- BH₃(a) → BH₂(a) + H(a) on the W(110) facet: optB88-vdW//rev-vdW-DF2 (remark: not checked against measurements) reaction energy with each species adsorbed separately -0.18 eV
- a 2-atom Ru cluster on bare IrO2(110), lowest form found, unreacted with the surface: RPBE (remark: the same calculation in r2SCAN+rVV10 missed its lab check; may include a change of the surface itself; the thin slab distorts) average adatom–adatom binding energy per atom of the cluster, isolated-adatom reference (positive = attractive) 0.91 eV, reaction energy for cluster(N) → cluster(N−1) + isolated adatom, all adsorbed 1.82 eV
- O-deficient site (V_O) with added H close to the a-HfO₂/a-InGa₃Zn₂O₈ interface, a-InGa₃Zn₂O₈ side of interface 1, d = 2.5 Å: HISS (remark: one site in one model; includes a wider rearrangement of the stack; a lower structure may be missing; the passivant doesn't stay bonded at the defect; not checked against measurements) E_b(H) at E_F = E_V of a-InGa₃Zn₂O₈ (vs. free H atom, E_b > 0 means bound) 6.79 eV, binding energy of H relative to a free H atom (positive if bound), Fermi level at midgap of amorphous InGa₃Zn₂O₈ 4.89 eV
- bare p(2×2)-reconstructed Ge(100) surface (buckled dimers), etch step PF3(g) → F (on 1 Ge) + PF2 (on 1 Ge) (PF3 breaking its P-F bond), in-plane cell area of 1.28 nm²: transition-state theory on rev-vdW-DF2//r2SCAN+rVV10 (remark: not checked against measurements; a higher saddle may lie on the way) log₁₀ of the barrier-crossing rate (s⁻¹ per free site) from the gas phase at 25 °C and 1 Torr 2.4, log₁₀ of the barrier-crossing rate (s⁻¹ per free site) from the gas phase at 250 °C and 1 Torr 2.0, log₁₀ of the barrier-crossing rate (s⁻¹ per free site) from the gas phase at 600 °C and 1 Torr 2.0, log10 of the rate constant in s⁻¹ for reaction from the adsorbed state at 25 °C 6.1, log10 of the rate constant in s⁻¹ for reaction from the adsorbed state at 250 °C 8.9, log10 of the rate constant in s⁻¹ for reaction from the adsorbed state at 600 °C 10.5
- Ga-Zn-O in the amorphous phase (Ga:Zn at. ratio 1:1), O atom (bonded to 2 Ga and 1 Zn; 3.23 Å from the defect) at an O vacancy (charge 0; the missing O was bonded to 1 Ga and 3 Zn; nearest metals Zn at 1.5 Å, Ga at 1.7 Å, Zn at 1.8 Å, Zn at 2.5 Å and Ga at 3.3 Å): r²SCAN (remark: such values missed their lab check; a learned potential made the glass) ¹⁷O C_Q 5.23 MHz, η_Q 0.24
- bare Co(0001), Al atom (in C4H10Al; bonded to 2 C, and to 3 Co of the surface) of reacted AlEt3 (split into C4H10Al (on Co) and C2H5 (on Co)), coverage 1.19 per nm²: r2SCAN on r2SCAN+rVV10 geometries (remark: other products may be lower) ground-state Bader charge of Al 2.00 e, atoms-in-molecules (AIM) charge on Al with the core vacancy present and its charge counted 1.16 e, increase in the adsorbate's Bader electron population with the core hole (an overestimate of the charge transfer) 1.57
- bare Mo(110) surface, reaction C5H5* + H* → CpH (ligand's removal by adsorbed hydrogen; following CpH → C5H5* + H*), surface supercell of 1.12 nm²: RPBE//r2SCAN+rVV10 (remark: not checked against measurements) ΔE_rxn (separated products) 1.75 eV, reaction energy ΔE before by-product desorption, products adsorbed 0.75 eV, desorption energy of the gas-phase product 1.00 eV
- magnesium oxide, Cl substituting for O (ClO), q = +1, defect density 1×10²⁰ cm⁻³, without phonon-carrier scattering: PBEsol (partly with r2SCAN force constants) + T-matrix and Boltzmann transport (remark: the same calculation in r2SCAN missed its lab check on dopants that give free carriers; the defect's scattering is probably a little low) average rate of phonon scattering by defects at 2 THz 0.13 ns⁻¹, average rate of phonon scattering by defects at 3 THz 0.77 ns⁻¹, average rate of phonon scattering by defects at 4 THz 3.1 ns⁻¹, average rate of phonon scattering by defects at 6 THz 47 ns⁻¹, average rate of phonon scattering by defects at 8 THz 150 ns⁻¹, average rate of phonon scattering by defects at 12 THz 190 ns⁻¹
- 4H-silicon carbide, Ag substituting for Si (AgSi), Si_h site, net magnetic moment 3 μB when the charge is 0 and 2 μB when it is -1: DD-r2SCAN + one-dimensional multiphonon theory with HSE06 coupling (remark: the spin is unsure; other routes probably dominate; such values missed their lab check badly, and real capture can be far faster) direct multiphonon-emission cross section for valence-band hole capture at 300 K, q = -1 1.7e-24 cm²
- gallium nitride, Ga–B complex (Gaᵢ–B_Ga), in the q = +1 charge state: r²SCAN (remark: such values missed their lab check, which had only other elements) Ga 2p E_B(defective) − E_B(pristine) in the initial-state picture for an atom 1.9 Å from the defect centre 0.62 eV, initial-state Ga 2p core-level shift (CLS) in binding energy vs. pristine bulk, mean over 2 atoms 2.4 Å from the defect centre 0.97 eV, Ga 2p E_B(defective) − E_B(pristine) in the initial-state picture for an atom 2.5 Å from the defect centre 0.87 eV, Ga 2p E_B(defective) − E_B(pristine) in the initial-state picture for an atom 3.1 Å from the defect centre 0.52 eV, Ga 2p E_B(defective) − E_B(pristine) in the initial-state picture for an atom 3.5 Å from the defect centre 0.39 eV
- rhombohedral (R3m) InGaZnO₄ in which 6.25% of the Zn is replaced by Ti ([Ti] = 7.7×10²⁰ cm⁻³), crystal with separate Ga and Zn layers, neutral dopants in a periodic supercell, undoped r2SCAN lattice parameters, without SOC: LAK on r2SCAN geometries (remark: the same calculation in HSE06 missed its lab check) rigid-band optical mass m*_opt along c of the undoped crystal at matched electron density 0.604 m_e, conductivity effective mass perpendicular to c (pristine host, rigid-band model, same electron density) 0.456 m_e
- clean α-Al₂O₃(0001) slab, C atom (bonded to 3 H and C; one of 6 alike) of intact adsorbed SiH2(NHtBu)2, coverage 0.73 × 10¹⁴ cm⁻²: r2SCAN ΔSCF on r2SCAN+rVV10 geometries (remark: not checked against measurements; partly dissociated, with a bond stretched by over 18%; a bond of the surface opens) core-level C 1s binding-energy shift (relative to C bonded to 3 H and C in gaseous SiH2(NHtBu)2) -0.45 eV, initial-state part of the C 1s shift (relative to C bonded to 3 H and C in gaseous SiH2(NHtBu)2) 0.33 eV, final-state (screening) part of the C 1s shift (relative to C bonded to 3 H and C in gaseous SiH2(NHtBu)2) -0.78 eV
- O-precovered Rh(211) (5.6 O per nm²) with adsorbed CHC(C)O, A = 1.07 nm²: rev-vdW-DF2 (remark: this method missed its lab check on clean surfaces; the search may have missed a lower arrangement of the layer) formation energy taking CH₄(g), H₂O(g) and H₂(g) as reference states 4.30 eV, coverage-induced change in adsorption energy from the clean surface (positive if weaker) 0.85 eV
- polar orthorhombic (Pca21) ZrO2 with Sn on 3.12% of the cation sites, stress-free, one quasi-random Zr31SnO64 cell, single domain, axis 1 the long one and 3 along the polarization as counted from fluorite: HSE (remark: not checked against measurements) elastic constant C11 321 GPa, elastic constant C22 397 GPa, elastic constant C33 390 GPa, elastic constant C23 125 GPa, elastic constant C13 85 GPa, elastic constant C12 121 GPa
- Ga-Zn-O in the amorphous phase (Ga:Zn at. ratio 2:1), O atom (bonded to 1 Ga and 2 Zn; 3.65 Å from the defect) at an O vacancy holding one H (charge -1; as H on metal; the missing O was bonded to 2 Ga and 1 Zn; nearest metals Ga at 1.3 Å, Ga at 2.0 Å, Zn at 2.1 Å, Ga at 3.1 Å and Ga at 3.3 Å): HSE06 on r2SCAN geometries (remark: such values missed their lab check; a learned potential made the glass; metals trap two of the electrons, and in HSE06 such forms are almost never as stable as charge +1) ¹⁷O C_Q 5.61 MHz
- the reaction CCOH* → CCO* + H* on Ru(0001): rev-vdW-DF2 (remark: not checked against measurements) reaction energy with each species adsorbed separately -0.63 eV
- an isolated pair of neutral Ba and Re atoms, lowest electronic state found, the interaction energy over the bare nuclei's repulsion: scalar-relativistic r2SCAN (remark: not checked against measurements; lacks spin-orbit coupling, which matters here) screening function χ at an internuclear separation of 2 Å 4.07e-05, screening function χ at an internuclear separation of 2.2 Å -3.3e-05, screening function χ at an internuclear separation of 2.4 Å -6.3e-05
- InN (space group P63mc), I3 (T2) stacking fault on (0001): r²SCAN (remark: not checked against measurements) fault energy per unit area 83.4 mJ/m², unrelaxed fault energy 85.1 mJ/m²
- aqueous conversion of [Ce(H2PO4)(OH)(H2O)6]²⁺ (square antiprismatic, singlet, ligand bound by 1 phosphoryl O, protonated at phosphoryl O ×2) to [Ce(H2PO4)(OH)(H2O)6]²⁺ (dodecahedral, singlet, ligand bound by 1 phosphoryl O, protonated at phosphoryl O ×2), ligand, in any protonation state: phosphate: ωB97M-V/SMD//B3LYP-D4 with 12 explicit outer waters and a learned potential's vibrations (remark: not checked against measurements; unsure by about 10 kJ/mol) ΔG⦵ at 25 °C 46.0 kJ mol⁻¹
- amorphous In-Ga-Zn-O (In:Ga:Zn = 1:3:6), Zn atom (neighbours O at 1.85, 1.88 and 1.91 Å; nearest metal Zn at 3.04 Å; 2.62 Å from the defect) at an O vacancy (charge +2; the missing O was bonded to 1 Ga and 3 Zn; nearest metals Ga at 2.1 Å, Zn at 2.4 Å, Zn at 2.4 Å, Zn at 2.6 Å and Zn at 2.9 Å): r2SCAN ΔSCF (remark: not checked against measurements; a learned potential made the glass; includes a lasting rearrangement of the glass; without the cell's charged background, about 0.2 eV higher per unit of positive charge) Zn 2p XPS binding energy shift vs. the mean over Zn atoms in the defect-free film 0.45 eV
- HfO₂/Si(001) interface with a nearby oxygen vacancy, defect 2.7 Å deep in amorphous HfO₂ from its interface (no. 1) with the top surface of (001)-oriented Si, at a site bound to 3 Hf: HISS (remark: one site in one model; shallow levels aren't counted; a nearby site is lower; a lower state of another sort isn't counted; a lower structure may be missing) q for all E_F within the Si band gap 2 e
- interstitially incorporated Mo in amorphous AlN, charge state +1, E_F at midgap, averaged over the lowest-energy site of each cell: HSE06 on r2SCAN geometries (remark: not checked against measurements; a learned potential made the glass) solution energy relative to a free molybdenum atom -2.39 eV
- unsupported (111) nanosheet comprising 5 cationic layers of orthorhombic Pca21-ZrO₂, ε_biaxial = +3%, 1 OH⁻(ads) on P+ and 1 H⁺(ads) on P− per cell of area 49 Å², polar axis ∥ [001]: one-shot HSE06 on r2SCAN+rVV10 orbitals and geometries (remark: this method missed its lab check; sensitive to the arrangement of H; the k-mesh can miss a band edge) bulk-based ionization potential (IP) of the positive polar face 7.74 eV, ionisation energy I from bulk E_v at the surface with negative bound charge 6.95 eV
- gas-phase reaction Ge(OEt)2 → Ge(OEt) + OEt: CCSD(T)//PBE0-D3(BJ) (remark: not checked against measurements) enthalpy of bond dissociation at 298 K 391.9 kJ mol⁻¹